First-principles data

Within SevenNet-l3i5 (machine-learned potential), ZrWCoSi2 (space group I-4m2, No. 119) (under biaxial strain of -3% in the (110) plane) (remark: without LO-TO splitting) is found to have a highest Γ-point phonon frequency of 547 1/cm.
Within HSEsol, Ag2InGaSeTe3 (space group P1, No. 1) is found to have a calculated bandgap energy of 1.1 eV.
Within rSCAN, LaCuZn2 (space group R3m) is found to have a density of states within about 0.2 eV of the Fermi energy of 0.714 states/eV per atom and a mean carrier speed at the Fermi energy of 4.072 10⁵ m/s.
Within PET-MAD-S 1.6 (machine-learned potential), Mg3HgSe4 (space group P-43m) (+0.8% biaxial strain in the (111) plane) is found to have an orientation-averaged phonon thermal conductivity at room temperature of 3.474 W/m-K, a lattice thermal conductivity perpendicular to the c axis at room temperature of 3.446 W/m-K, a lattice thermal conductivity κ_L along c at room temperature of 3.528 W/m-K and a mean phonon thermal conductivity κ_ph at room temperature, excluding phonon-isotope scattering of 3.574 W/m-K.
Within DFT-PBEsol, Zn4S2SeTe (space group I-42m, No. 121) (remark: without LO-TO splitting) is found to have a highest Γ-point phonon frequency of 294 1/cm.
Ta4BN (space group I-4m2, No. 119) was studied in SevenNet-l3i5 (machine-learned potential), where its average volume per atom equals 14 A^3/atom.
Within r2SCAN+D3(BJ)-ATM, In7As2Bi5 (space group R3m, No. 160) is found to have an average volume per atom of 35 A^3/atom.
Within DFT-PBEsol, InB3As2Sb2 (space group P-4m2, No. 115) (using the InB3P2Sb2 cell parameters) is found to have a density of states within about 0.2 eV of the Fermi energy of 0.065 states/eV per atom.
Within DFT (LDA), AgHg2Ga (space group R3m, No. 160) is found to have a calculated bandgap energy of 0.0 eV.
Sc3PdGa5 (space group P-62m, No. 189) was studied in DFT-r2SCAN, where its phonon-induced electrical resistivity parallel to the basal plane at room temperature equals 38.15 uOhm cm, its 300 K lattice-scattering resistivity along c equals 19.82 uOhm cm, its total EPC strength λ equals 0.173 and its electronic MFP λ_e (T = 300 K) equals 11.86 nm.
K3F2Br (space group Immm, No. 71) (uniaxial [100] strain of +3%) was studied in DFT-r2SCAN (remark: without LO-TO splitting), where its highest Γ-point phonon frequency equals 234 1/cm.
Within r2SCAN+rVV10, InGaSe2 (space group P3m1) (+3% shear strain between [11-20] and [0001]) is found to have a total energy per atom referenced to zero strain of 0.708 meV per atom and a shear stress of 0.271 GPa.